Simulation summary

Q: What does HISS give for ThSiSe in I4/mmm?
A: The density of states N(E) averaged over approximately EF ± 0.4 eV is 0.106 states/eV per atom.